The (10-1) surface of Er2HfS5 (space group C2/m) was studied in r2SCAN+rVV10, where its E_surf equals 0.74 J/m².

Within r2SCAN, a (10-13) slab of As3CTi4 (space group P6_3/mmc) is found to have an E_surf of 1.47 J/m².

The (10-11) surface of Rb4Hf4Ge3O16 (space group R3m) was studied in r2SCAN (remark: may be polar), where its E_surf equals 0.61 J/m².

A (11-20) slab of Al5Ti (space group P6_322) was studied in r2SCAN, where its E_surf equals 1.18 J/m².

Within r2SCAN, a (001) slab of Si3Tc5 (space group P4/mmm) is found to have an E_surf of 2.33 J/m².

A (10-10) slab of Co3Fe8Ni (space group P-3m1) was studied in r2SCAN, where its E_surf equals 2.67 J/m².

A (01-13) slab of Al2CaGa2N10Ti5 (space group P3m1) was studied in r2SCAN, where its E_surf equals 1.78 J/m².

Within r2SCAN, a (100) slab of Gd2O4Sr (space group Pnma) is found to have an E_surf of 1.07 J/m².

A (110) slab of BC2ClF12OS (space group P1) was studied in r2SCAN+D4, where its E_surf equals 0.07 J/m².

Within r2SCAN, the (102) surface of Ga5Al5BiSb7As2 (space group P1) is found to have an E_surf of 0.61 J/m².

A (0001) slab of Al6Cu3Y2Zn8 (space group R-3m) was studied in PBEsol, where its E_surf equals 1.20 J/m².

A (103) slab of MnS2Zn (space group I-42d) was studied in r2SCAN, where its E_surf equals 0.73 J/m².

Within r2SCAN, a (11-20) slab of BaMgNi2O6 (space group R-3) (non-spin-polarized) (remark: may be polar) is found to have an E_surf of 1.34 J/m².

A (101) slab of Ge4La3N11Ti2 (space group P4_2bc) was studied in r2SCAN (remark: may be polar), where its E_surf equals 1.49 J/m².

A (201) slab of K2S4SiZn (space group C2/c) was studied in r2SCAN, where its E_surf equals 0.20 J/m².

A (101) slab of AgGeSbSe3 (space group P2_1/c) was studied in r2SCAN (remark: perhaps lowered by a distortion), where its E_surf equals 0.17 J/m².

The (331) surface of ScTiPd6 (space group Fm-3m) was studied in r2SCAN, where its E_surf equals 1.96 J/m².

A (310) slab of nitrogen trifluoride (space group P2_13) was studied in r2SCAN+rVV10, where its E_surf equals 0.09 J/m².

The (013) surface of ZnGaAlO4 (space group Imma) was studied in r2SCAN (remark: may be polar), where its E_surf equals 1.73 J/m².

Within r2SCAN+rVV10, a (20-1) slab of BrCl5Cs2 (space group P2_1/m) (remark: perhaps lowered by a distortion) is found to have an E_surf of 0.23 J/m².

Within r2SCAN, the (001) surface of RbBaSr3MgSbTe4 (space group P4/nmm) is found to have an E_surf of 0.11 J/m².

A (102) slab of AgAlTe4Zn2 (space group I-42m) was studied in r2SCAN, where its E_surf equals 0.33 J/m².

Within r2SCAN+rVV10, the (111) surface of ScIrSe3 (space group Pna21) (remark: may be polar) is found to have an E_surf of 0.82 J/m².

Within r2SCAN+rVV10, a (010) slab of Br3CsCu2 (space group Cmcm) is found to have an E_surf of 0.19 J/m².